cubic TlTaO₃ (Fd3̄m, #227) / r2SCAN+rVV10 / theoretical density: 9.59 g/cm³ / atomization energy per atom: 6.36 eV/atom
monoclinic La₂ThScNi₄ (Pm, #6) / r2SCAN / theoretical density: 7.95 g/cm³ / energy above the convex hull of competing phases: 10 meV atom⁻¹ / atomization energy per atom: 4.91 eV/atom / DOS at the Fermi level: 0.72 per eV per atom
hexagonal BaGa(BO₃)F₂ (P6₃/m, #176) / r2SCAN / theoretical density: 5.07 g/cm³ / energy above the convex hull of competing phases: -21 meV atom⁻¹ / atomization energy per atom: 5.69 eV/atom
monoclinic LuBi₃O₆ (P2₁/m, #11) / r2SCAN+U / theoretical density: 8.89 g/cm³ / energy above the convex hull of competing phases: 79 meV atom⁻¹
rhombohedral LiY₂SbO₆ (R3, #146) / r2SCAN / theoretical density: 5.23 g/cm³ / energy above the convex hull of competing phases: 117 meV atom⁻¹ / atomization energy per atom: 5.74 eV/atom
YGeTe (P4/nmm) / r2SCAN / theoretical density: 6.27 g/cm³ / energy above the convex hull of competing phases: 163 meV atom⁻¹ / atomization energy per atom: 4.44 eV/atom / DOS at the Fermi level: 0.48 per eV per atom
trigonal ThOs₂P₂ (P3₂21, #154) / r2SCAN+rVV10 / theoretical density: 12.52 g/cm³ / energy above the convex hull of competing phases: 6 meV atom⁻¹ / atomization energy per atom: 7.03 eV/atom
NbOF3 (Imm2) / r2SCAN+rVV10 / theoretical density: 4.30 g/cm³ / energy above the convex hull of competing phases: 71 meV atom⁻¹ / atomization energy per atom: 5.67 eV/atom
tetragonal SrRuSn₄ (I4/mcm, #140) / r2SCAN / theoretical density: 6.86 g/cm³ / energy above the convex hull of competing phases: 80 meV atom⁻¹ / atomization energy per atom: 3.79 eV/atom / DOS at the Fermi level: 0.34 per eV per atom
orthorhombic tungsten(VI) sulfide (Amm2, #38) / r2SCAN+rVV10 / theoretical density: 4.07 g/cm³ / energy above the convex hull of competing phases: 434 meV atom⁻¹ / atomization energy per atom: 4.66 eV/atom
La2O3 (P-4m2) / r2SCAN / theoretical density: 5.79 g/cm³ / energy above the convex hull of competing phases: 159 meV atom⁻¹ / atomization energy per atom: 6.80 eV/atom; vs observed: La2O3 (P-3m1): density = 6.51 g/cm³ (approximate), cohesive energy = 7.052 eV per atom (heats of formation)
monoclinic Sn₂Ta₂O₇ (C2/c, #15) / r2SCAN+rVV10 / theoretical density: 7.86 g/cm³ / energy above the convex hull of competing phases: 11 meV atom⁻¹ / atomization energy per atom: 6.50 eV/atom; vs observed: Sn2Ta2O7 (sukulaite, Fd-3m): density = 8.33 g/cm³ (synthetic)